[HSE06 on r²SCAN geometries] InGaZnO4 in the amorphous state, O atom (bonded to 2 In and 1 Ga; 2.62 Å from the defect) at interstitial H (charge -1; as H on metal; nearest metals In at 1.8 Å, Zn at 2.0 Å, In at 2.2 Å, In at 2.7 Å and Zn at 2.8 Å) (remark: such values missed their lab check; a learned potential made the glass; usually not the lowest form at this charge): ¹⁷O quadrupole coupling constant (C_Q) = 5.81 MHz
[scalar-relativistic r²SCAN] isolated neutral Na–Zr atom pair, lowest electronic state found, head-on collision, vs. center-of-mass energy (remark: not checked against measurements): r_min at 300 eV = 0.699 angstrom, r_min at 1000 eV = 0.4838 angstrom, r_min at 3000 eV = 0.3156 angstrom
[r2SCAN] NiAl (nickel monoaluminide) (Pm-3m), phosphorus trapped by the nickel vacancy, P adjacent to 8 Al and 6 Ni: partial charge on phosphorus from Bader analysis = -2.00 e, QTAIM atomic basin volume of P = 20.8 Å^3
[rev-vdW-DF2//r²SCAN+rVV10] amorphous Si3N4 with 4.3 NH2 and 4.3 NH per nm², reaction N-H* + Ru(tmm)(CO)3 → N-Ru(CO)3(tmm·H)* (Ru(tmm)(CO)3 = tricarbonyl(trimethylenemethane)ruthenium) at a full inhibitor layer of butanoic acid (bound by nPrCOOH + NH2* → C4H7O2* + NH3; 4.3 per nm²), 1.16 nm² cell (remark: not checked against measurements; its edge-sharing tetrahedra may be unusually reactive; one patch of a glass that a learned potential made; the slab has a lower form): E(adsorbed products) − E(separated reactants) = 1.95 eV
[optB88-vdW on rev-vdW-DF2 geometries] adsorbate-free monoclinic HfO2(001) surface, ordered monolayer of the thiol C2H6S (R-SH → RS* + H*, R = ethyl, H* on a surface anion) (remark: this kind of calculation missed its lab check): optimal packing density in terms of energy per molecule, comparing 2.53 and 3.79 = 2.53 molecules/nm²
[HSE06 on r²SCAN geometries] a-InGaZnO (In:Ga:Zn = 1:3:2), O atom (bonded to 3 Ga; to 3 Ga and 1 Zn without the defect; 3.66 Å from the defect) at an O vacancy (charge +2; the missing O was bonded to 3 Ga; nearest metals Ga at 1.7 Å, Ga at 1.9 Å, Zn at 3.1 Å, Zn at 3.3 Å and Ga at 3.4 Å) (remark: such values missed their lab check; a learned potential made the glass; includes a lasting rearrangement of the glass): ¹⁷O quadrupole coupling constant (C_Q) = 3.92 MHz
[ωB97M-V//ωB97X-D3(BJ)] dissociation of gas-phase SnCl3(NCO)⁺ into SnCl2(NCO)⁺ and Cl (remark: not checked against measurements): dissociation energy at 0 K = 1.40 eV
[LDA] Sr-substituted SrTiO3 perovskite (1 Sr replacing Ti, 1 O vacancy, 8-f.u. cell), lowest-energy configuration found, zero stress, space group P1, pseudocubic axes with a ≤ b ≤ c (remark: not checked against measurements; the cell is polar, so this may be a frozen ferroelectric's response; omits the quantum motion that keeps real SrTiO3 non-polar; includes local shifts around the defects): ionic polarisation (point-charge model, formal valences) = 27.8 μC cm⁻²
[PBEsol ΔSCF on r²SCAN+rVV10 geometries] uncovered (110) face of molybdenum, C atom (in C8H13Pt; bonded to H and 2 C, and to 3 Mo of the surface; one of 2 alike) of the adsorbed product of the step Pt(MeCp)Me3 → Pt(MeCp)Me2* + Me*, adsorption density 0.89 nm⁻² (remark: not checked against measurements; the product may have lower forms): core-level C 1s binding-energy shift (relative to C bonded to H, 2 C and Pt in gaseous Pt(MeCp)Me3, 1.43, 1.43 and 2.33 Å from its heavy neighbours, after adding the adsorbate-free surface's work function) = -0.85 eV
[ωB97M-V//ωB97X-D3(BJ)] gas-phase dissociation Mo(iPrCp)⁺ (rearranged) → Mo⁺ + iPrCp (remark: not checked against measurements): dissociation energy at 0 K = 3.76 eV
[rev-vdW-DF2] Ti(CH3)* → Ti(CH2)* + H* on C49 TiSi2(021) (Si-terminated, a < c < b setting) (remark: this method puts whole depositions too far uphill): ΔrE for separately adsorbed species = 0.10 eV
[RPBE] WC(21-34) twin GB (WC prototype) (remark: not checked against measurements; may not be converged): work of separation into two free surfaces = 4.04 J m-2
[ωB97M-V//ωB97X-D3(BJ)] fragmentation of gaseous Si(NCO)4 into Si(NCO)3 and NCO⁻ upon electron capture (remark: not checked against measurements): thermodynamic threshold (T = 0 K) = 1.89 eV
[r²SCAN+rVV10] clean wurtzite ZnO(10-10) surface, reaction Zn(dmae)2* + 2 H* (on O) → Zn vacancy holding 2 H + Zn(dmae)2(g) (dmae = 2-dimethylaminoethoxide) at a top Zn atom (originally bonded to 3 O), simulation cell with a 1.34 nm² cross-section parallel to the surface (remark: not checked against measurements; crowded by its periodic images): etch product desorption energy = 4.69 eV
[B3LYP-D4/C-PCM with no outer waters] aqueous [Ba(OH)(H2O)7]⁺, distorted dodecahedral, singlet: Ba–OH bond length = 2.615 angstrom, shortest Ba–OH2 bond length = 2.809 angstrom, Ba–H2O bond length (max) = 3.037 angstrom
[rev-vdW-DF2] elementary step CH2OH* + * → CH2* + OH* on tetragonal MoSi2(112) with Si termination: C-O separation at the saddle point for the dissociating bond = 1.86 angstrom, absolute value of the transition-state imaginary frequency, frozen slab = 466 1/cm, Bader charge on the adsorbate in the transition state (net) = -1.02 e, ZPVE correction to the forward barrier height = -0.06 eV
[a collision-limit estimate on CCSD(T)//PBE0-D3(BJ)] gas-phase reaction ZrCp2Br2 → ZrCp2Br + Br (remark: not checked against measurements): upper limit of log10 k∞ (k∞ in s⁻¹) at 200 °C = -22.8, upper limit of log10 k∞ (k∞ in s⁻¹) at 300 °C = -15.8, upper limit of log10 k∞ (k∞ in s⁻¹) at 400 °C = -11.0
[transition-state theory on r²SCAN+rVV10] hydroxylated monoclinic ZrO2(-111), with 4.5 bridging OH per nm², reaction O-H* + Hf(NMe2)4 → O-Hf(NMe2)3* + HNMe2 (Hf(NMe2)4 = tetrakis(dimethylamido)hafnium) at a full inhibitor layer of butylphosphonic acid (bound by BuPO3H2 + OH* → PC4H10O3* + H2O; 4.5 per nm²), 1.33 nm² cell, gas at 10 Pa (remark: not checked against measurements; from a constrained structure, not a true saddle; the reference layer relaxed to a lower form; with estimated vibrations): base-10 logarithm of the Arrhenius A factor for reaction from the adsorbed precursor state in s⁻¹ at 250 °C = 7.1, log10 of the surface reaction rate constant relative to the adsorbed state, k in s⁻¹, T = 250 °C = -98.2
[rev-vdW-DF2] adlayer of cod molecules on the (211) surface of rhodium, 1.07 nm² cell, cod: 1,5-cyclooctadiene (remark: not checked against measurements; a forced packing, past saturation): mean adsorption energy per adsorbate at 3.7 per nm² (negative values mean binding) = -0.97 eV
[r²SCAN+rVV10] Rh adatom on free-standing 1L 1H-WS2 with one V_W point defect, relaxed adsorption geometry: Bader partial charge of rhodium = 0.40 e, Hirshfeld spin moment of Rh = 0.62 Bohr magnetons, total spin moment of the cell = 1 Bohr magnetons, shortest Rh-S distance = 2.19 angstrom
[r2SCAN] C-type yttrium oxide, Ge_Y-N_O, charge +4, C1 symmetry, atom: the defect's N, with 2 O, 1 Ge and 2 Y as neighbours: Einstein frequency along the stiffest axis (all other atoms fixed) = 781 1/cm, Einstein wavenumber along the intermediate principal axis (all other atoms fixed) = 588 1/cm, Einstein wavenumber along the softest principal axis (all other atoms fixed) = 516 1/cm
[r²SCAN-D4//ωB97X-D3(BJ)] gas-phase dissociative ionization e⁻ + Al(iBu) → Al⁺ + iBu + 2 e⁻ (remark: not checked against measurements): thermodynamic threshold (T = 0 K) = 8.70 eV
[transition-state theory on r²SCAN+rVV10] fully H-covered 4H-SiC(0001) with one adatom on each top Si site, reaction Mo(CO)6 → Mo(CO)5* + CO, at a gas pressure of 10 Pa, in a 0.98 nm² simulation cell (remark: this method missed its lab check on sticking probabilities; on the hexagonally stacked one of this polytype's two terraces; the saddle may be that of another motion): activation energy of the reaction from the adsorbed state, from the local Arrhenius slope at 250 °C = 1.58 eV, base-10 logarithm of the Arrhenius A factor for reaction from the adsorbed precursor state in s⁻¹ at 250 °C = 13.9, log10 of the surface reaction rate constant relative to the adsorbed state, k in s⁻¹, T = 250 °C = -1.3, log10 of the backward rate constant (s⁻¹) at 250 °C = 6.9, log10 of the reactive sticking probability at 250 °C = -16.0
[harmonic transition-state theory on RPBE//rev-vdW-DF2] SiH3SiH2SiH2* → SiH2SiH2* + SiH3* on Ni-terminated δ-Ni2Si(100) (b < a < c) (remark: an adsorbate has partly split; an earlier saddle may be higher): base-10 logarithm of the forward reaction rate constant in s⁻¹ at 200 °C = 9.8, base-10 logarithm of the forward reaction rate constant in s⁻¹ at 300 °C = 10.3, base-10 logarithm of the forward reaction rate constant in s⁻¹ at 400 °C = 10.6
[PBE0-D3(BJ)//ωB97X-D3(BJ)] O⁻ formation from gaseous CO(OH)2 by electron-induced ion-pair dissociation, leaving C(OH)2⁺, parent molecule: carbonic acid (remark: not checked against measurements): thermodynamic threshold (T = 0 K) = 14.22 eV
[r²SCAN ΔSCF] amorphous gallium zinc oxide with an atomic Ga:Zn ratio of 1:5, O atom (neighbours Zn at 1.91 Å (which has 4 O), Ga at 1.94 Å (4 O), Zn at 1.95 Å (4 O), Zn at 2.00 Å (3 O); 2.83 Å from the defect) at an O vacancy holding one H (charge +1; as H on metal; the missing O was bonded to 4 Zn; nearest metals Zn at 1.8 Å, Zn at 1.9 Å, Zn at 1.9 Å, Zn at 2.7 Å and Ga at 3.8 Å) (remark: not checked against measurements; a learned potential made the glass; without the cell's charged background, about 0.2 eV higher per unit of positive charge): O 1s XPS binding energy shift vs. the mean over O atoms in the defect-free film = 0.83 eV
[r2SCAN] zincblende Si0.5Ge0.5 (F-43m), sodium interstitial migration, an ordered alloy, path: the lowest for long-range travel, charge +1 (remark: not checked against measurements): Em(ΔV/V0 = -1.5%, hydrostatic strain) = 1.136 eV, Em(ΔV/V0 = +1.5%, hydrostatic strain) = 1.072 eV, migration energy at -2% biaxial strain in the (001) plane for the most favorable orientation = 1.154 eV, migration energy at +2% biaxial strain in the (001) plane for the most favorable orientation = 1.044 eV, Em under [110] uniaxial stress at -1% strain (most favourable orientation) = 1.081 eV, Em under [110] uniaxial stress at +1% strain (most favourable orientation) = 1.057 eV
[harmonic transition-state theory on RPBE//rev-vdW-DF2] the reaction CO2* → CO* + O* on Si-terminated PtSi(011) (axes b < a < c): base-10 logarithm of the forward reaction rate constant in s⁻¹ at 200 °C = 10.5, base-10 logarithm of the forward reaction rate constant in s⁻¹ at 300 °C = 11.1, base-10 logarithm of the forward reaction rate constant in s⁻¹ at 400 °C = 11.5, log10 of the reaction probability per gas-surface collision at 300 °C = -5.0
[LDA] tetragonal (P42/nmc) ZrO2 with Ga on 6.25% of the cation sites, Sc on 6.25% of the cation sites and compensating vacancies on 3.12% of the O sites, stress-free, one quasi-random Zr28Ga2Sc2O62 cell (remark: the same calculation in r2SCAN+rVV10 missed its lab check): εr^S (static, mean) = 30.0, lowest eigenvalue of the clamped static dielectric tensor = 28.4, intermediate principal clamped static permittivity ε^S = 29.8, maximum principal static dielectric constant, strain-clamped = 31.7
[HISS] H_i defect in amorphous In-Ga-Zn oxide, cation ratio In:Ga:Zn = 2:1:3, mean of the values at the individual sites (remark: a learned potential made the glass; not checked against measurements): thermodynamic transition level (+1/-1) below EC (only the hydride considered at q = -1) = -0.68 eV
[r²SCAN+rVV10] polar o-Hf0.5Zr0.5O2 with 3.12% of the cations replaced by Mg and 1.56% of the O sites left vacant as compensation, (111)-oriented film at 0% biaxial strain, single Zr16Hf15MgO63 special quasirandom structure: density ρ = 7.998 g cm⁻³, effective polar optical phonon frequency = 305 1/cm
[RPBE + dilute-defect thermodynamics] Ta2Si (ditantalum silicide) (I4/mcm), Si_Ta (remark: not checked against measurements): effective formation energy at 300 °C in the stoichiometric crystal = 2.42 eV, apparent activation energy of defect formation at 300 °C for a 0.2 at.% Si excess = 0.00 eV, apparent activation energy of defect formation at 300 °C for a 0.2 at.% Ta excess = 5.75 eV